* monoclinic HfO₂, N_O-Lu_Hf pair: HSE06 (remark: the host may rearrange around Lu_Hf–N_O(+1)) binding energy (positive if they attract) (Lu_Hf(-1) + N_O(+2) → Lu_Hf–N_O(+1)) 0.61 eV